Calculated properties

interstitial H near the a-SiO₂/a-InGaZnO₄ interface (model 2), depth of 3.1 Å in amorphous InGaZnO₄ from interface 1, 1 O neighbor(s) in charge state +1, 1 Zn neighbor(s) in charge state -1
functional: HSE06
remark: one site in one model
net magnetic moment (spin only) in charge state +1: 0.00 Bohr magnetons
nearest-neighbor distance of the H atom, to O, charge state +1: 1.019 angstrom
q_IAO(H), charge state +1: 0.35 e

amorphous Ga-Zn oxide (Ga:Zn = 5:1), Ga atom (bonded to 5 O and 1 H; to 4 O without the defect; 1.81 Å from the defect) at interstitial H (charge -1; as H on metal; nearest metals Ga at 1.5 Å, Ga at 1.8 Å, Ga at 3.0 Å, Ga at 3.1 Å and Ga at 3.2 Å)
functional: r2SCAN
remark: such values missed their lab check; a learned potential made the glass; usually not the lowest form at this charge
nuclear quadrupole coupling constant C_Q of ⁷¹Ga: -10.7 MHz
electric-field-gradient (EFG) asymmetry η: 0.80

a Ge dangling bond (backed by two O and one Ge) near the interface of GeO2 on Ge(001) (model 2), 1.2 Å into the amorphous GeO2 from interface 1
functional: TASK
remark: one site in one model; shallow levels aren't counted
ground-state charge state in the p-type limit (E_F at the Ge VBM): 1 e
q(E_F = E_C), Ge: -1 e

amorphous In-Ga-Zn oxide (In:Ga:Zn = 4:1:1), O atom (bonded to 2 In and 1 Ga; 2.71 Å from the defect) at an O vacancy holding one H (charge +1; as H on metal; the missing O was bonded to 2 In, 1 Ga and 1 Zn; nearest metals Ga at 2.0 Å, Zn at 2.2 Å, In at 2.4 Å, In at 2.6 Å and In at 2.8 Å)
functional: LAK on r2SCAN geometries
remark: such values missed their lab check; a learned potential made the glass
¹⁷O C_Q: 4.71 MHz

bare Cu(111) surface, reaction SiMe2(NMe2)2 → C6H17N2Si* + H* (by C-H scission; SiMe2(NMe2)2 = bis(dimethylamino)dimethylsilane), 0.88 nm² periodic slab, gas held at 10 Pa
functional: transition-state theory on optB88-vdW//r2SCAN+rVV10
remark: r2SCAN+rVV10 missed its lab check on sticking probabilities; assumes that the H is carried off
log10(r_net / s⁻¹) per site at 150 °C, competing reactions neglected: -0.4
log10(r_net / s⁻¹) per site at 250 °C, competing reactions neglected: -0.5
log10(r_net / s⁻¹) per site at 350 °C, competing reactions neglected: -0.6
log10(r_net / s⁻¹) per site at 450 °C, competing reactions neglected: -0.6

CaGe (space group Cmcm), structure optimized with r2SCAN, axes chosen so that b > a > c
functional: r2SCAN
areal ballistic conductance for transport normal to the (001) plane: 0.320 ×10¹⁵ S/m²
areal ballistic conductance for transport normal to the (100) plane: 0.228 ×10¹⁵ S/m²
areal ballistic conductance for transport normal to the (010) plane: 0.161 ×10¹⁵ S/m²
areal ballistic conductance for transport normal to the (110) plane: 0.229 ×10¹⁵ S/m²
areal ballistic conductance for transport normal to the (101) plane: 0.291 ×10¹⁵ S/m²
areal ballistic conductance for transport normal to the (011) plane: 0.305 ×10¹⁵ S/m²

gas-phase reaction In(NEt2)3 + NH3 → In(NH2)(NEt2)2 + HNEt2
functional: r2SCAN-D4//PBE0-D3(BJ)
remark: not checked against measurements
molar enthalpy of reaction, Δ_rH_m, at 298 K: -3.3 kJ mol⁻¹

crystalline Si₃Ge (P-4m2) with 7.5×10²⁰ cm⁻³ of Sb impurities at 2.08% Si-site occupancy, ordered alloy, periodic array of neutral dopants, site beside 2 Si and 2 Ge, at the undoped r2SCAN lattice, site symmetry mm2, no spin-orbit coupling
functional: TASK on r2SCAN geometries
remark: the same calculation in HSE06 missed its lab check; another form is close in energy, and other methods may prefer it
optical effective mass along the c axis (undoped host, rigid bands, same electron concentration): 0.404 m₀
free-carrier optical mass for light polarized perpendicular to c (rigid-band host, equal electron concentration): 0.450 m₀